DFT results

HSE06 gives ErBiO3 (space group R3c, no. 161) (remark: with a line 93% as strong at 249 cm⁻¹) a frequency ω of the mode with the highest IR intensity at the HSE06 level of 342 cm^-1. r2SCAN gives PbGa4O8(001) (space group C2/m, no. 12) a surface energy σ of 1.03 J/m^2.